First-principles data

Crystal & Symmetry & Functional & DOS within ~0.4 eV of E$_{F}$ [states/eV per atom] \\
\hline
HfTi$_{2}$W$_{3}$N$_{6}$ & No. 156 & rev-vdW-DF2 & 0.379 \\